Calculated properties

alpha-AlF3, yttrium-for-aluminum substitution by DD-RSH-CAM -> highest stable charge 1 e, lowest stable charge 0.00 e
the aqueous conversion of [Y(C4H4O6)(H2O)5]⁺ (dodecahedral, singlet, ligand bound by 1 alcohol OH and 2 carboxyl O, protonated at alcohol O and coordinated alcohol O) to [Y(C4H4O6)(H2O)6]⁺ (dodecahedral, singlet, ligand bound by 1 alcohol OH and 1 carboxyl O, protonated at alcohol O and coordinated alcohol O), balanced by liquid water; ligand, in any protonation state: L-tartrate by LC-ωPBE-D3(BJ)/SMD//B3LYP-D4 with no outer waters (remark: not checked against measurements) -> standard Gibbs energy change at 25 °C 30.8 kJ/mol